First-principles data

| Compound | Space group | System | Theory | Result |
|---|---|---|---|---|
| WRuO4 | #65 | (100) surface plane, 10.2 Å thick film | r²SCAN | γ_surf 1.82 J/m^2 |
| Zr2Pt2AlBi | I-42d | - | HSE06 | theoretical Eg 1.29 eV |
| Pd4CuAl3 | P4/mmm | (110) surface, 8.6 Å film | r²SCAN+SOC | electron work function 4.75 eV |
| CaPd6Bi | P4/mmm | Zr substituting for Ca, 1 in 4 | r²SCAN | DOS within ~0.4 eV of EF 0.404 states/eV per atom |